Computed values

CoPSe4 (C2/m) | vdW-DF-C09 (remark: doubtful) | electron band mass: 3.28 m0
CsMoO6Te (P312) | DFT-LDA | DOS near E_F (about ±0.2 eV): 0.199 states/eV per atom
PdPt3Sn8 (Pm-3m) | r2SCAN meta-GGA (remark: doubtful) | index of refraction at 589 nm: 2.786 | index of refraction at 193 nm: 1.083
RbKS5 (Cm) | HSE06 hybrid DFT | calculated E_g^dir: 2.341 eV | hole eff. mass (directional harmonic avg.): 1.646 m0
MnPtSn (F-43m), on the lattice of UPtSn | DFT (PBEsol) | DOS near E_F (about ±0.2 eV): 0.733 states/eV per atom | mean Fermi speed: 5.242 10⁵ m/s | spin polarization near E_F: -30.02 % | G_VRH: 22.83 GPa | Young's modulus (Voigt–Reuss–Hill average): 55.51 GPa | C11: 57.99 GPa
Cd6Se5Te (P-3m1) | rMS-RPBEl | DOS near E_F (about ±0.4 eV): 0.191 states/eV per atom
FeNbNi (Pma2) | MACE-MPA-0 (machine-learned potential) | frequency of the lowest Γ-point optical mode (negative values denote imaginary frequencies): 63.74 cm⁻¹
CaLaTe4Y2 (P2/m) | DFT (PBEsol) (remark: without LO-TO splitting) | highest Γ-point phonon frequency: 179 cm⁻¹